DFT results

| Formula | Space group | Functional | Result |
|---|---|---|---|
| Dy-Au-In compound Dy₂Au₂In | P4/mbm, no. 127 | DFT-r2SCAN | DOS at E_F with SOC 0.64 per eV per atom |
| Ag-Au-Ga compound Ag₄Au₈Ga | Pmm2, no. 25 | DFT-r2SCAN | DOS at E_F with SOC 0.26 per eV per atom |
| La₄GeAsI₂ | P2/m, no. 10 | r2SCAN+rVV10 | DOS at E_F with SOC 0.49 per eV per atom |
| SrTa2F11 | Ibam | DFT-r2SCAN | DOS at E_F with SOC 0.07 per eV per atom |
| Y6Bi3Sb2Te | C2/m | r2SCAN+rVV10 | DOS at E_F with SOC 0.21 per eV per atom |
| Pd-Al-Sn compound Pd₁₅AlSn₄ | P4/mmm, no. 123 | DFT-r2SCAN | DOS at E_F with SOC 0.49 per eV per atom |
| Ba4Pt3Zn | Pmm2 | DFT-r2SCAN | DOS at E_F with SOC 0.52 per eV per atom |
| Ta-Pt-Ga compound TaPt₆Ga | P4/mmm, no. 123 | DFT-r2SCAN | DOS at E_F with SOC 0.17 per eV per atom |
| Nb-Au compound Nb₃Au | Cmmm, no. 65 | DFT-r2SCAN | DOS at E_F with SOC 0.71 per eV per atom |
| Hf-V-Co compound HfVCo | Imma, no. 74 | DFT-r2SCAN | DOS at E_F with SOC 0.71 per eV per atom; atomization energy per atom with SOC 5.31 eV per atom |
| Ca₂Ir₂Sn₂B (calcium iridium tin boride) | C2/m, no. 12 | DFT-r2SCAN | DOS at E_F with SOC 0.30 per eV per atom |
| Cr-Pt-Ga compound CrPt₁₂Ga₃ | P4/mmm, no. 123 | DFT-r2SCAN | DOS at E_F with SOC 0.85 per eV per atom |
| Ti₂Pt₉Ge (titanium platinum germanide) | P4/mmm, no. 123 | DFT-r2SCAN | DOS at E_F with SOC 0.29 per eV per atom |
| Cu-Au-Zn compound CuAu₂Zn₄ | R-3m, no. 166 | DFT-r2SCAN | DOS at E_F with SOC 0.27 per eV per atom |
| Y-Ni-Sn compound Y₂Ni₃Sn₅ | Cmc2₁, no. 36 | DFT-r2SCAN | DOS at E_F with SOC 0.37 per eV per atom |
| Hf2ZrIr | P4/mmm | DFT-r2SCAN | DOS at E_F with SOC 0.81 per eV per atom; atomization energy per atom with SOC 6.52 eV per atom |